{"formula": "HfPtGe", "sg": "Pnma, #62", "case": "neutral Pt self-interstitial, 24-atom cell, from the pure elements", "xc": "r2SCAN", "E_form [eV]": 4.38}
{"formula": "Nb₅B₂As", "sg": "Fmmm, #69", "case": "neutral As vacancy, 32-atom cell, from the pure elements", "xc": "PET-OMat-S (machine-learned potential)", "E_form [eV]": 4.35}
{"formula": "TaMo₂S₆", "case": "neutral S vacancy (next to 2 Mo and 1 Ta) in a sheet, 27-atom cell, from the pure elements", "xc": "SevenNet-l3i5 (machine-learned potential)", "E_form [eV]": 2.16}
{"formula": "MgRh2PtB", "sg": "P4/mmm", "case": "neutral Rh vacancy, 30-atom cell, from the pure elements", "xc": "r2SCAN", "E_form [eV]": 0.90}
{"formula": "ZrTiNbN3", "sg": "C2/c", "case": "neutral Zr-on-Nb antisite, 36-atom cell, from the pure elements", "xc": "r2SCAN", "E_form [eV]": -1.47}
{"formula": "Sc₂GeSe₄", "sg": "R3m, #160", "case": "neutral Se vacancy (site 1 of 4), 28-atom cell, from the pure elements", "xc": "r2SCAN+rVV10", "E_form [eV]": 2.67}
{"formula": "IrO₃", "sg": "R-3c, #167", "case": "neutral O vacancy, 32-atom cell, O-rich", "xc": "HSE06", "remark": "doubtful: it includes the strain energy of another functional's geometry", "E_form [eV]": 1.56}
{"formula": "Cr₅Ir", "sg": "P4/mmm, #123", "case": "neutral Ir vacancy, 24-atom cell, Cr-rich", "xc": "SevenNet-l3i5 (machine-learned potential)", "E_form [eV]": 2.01}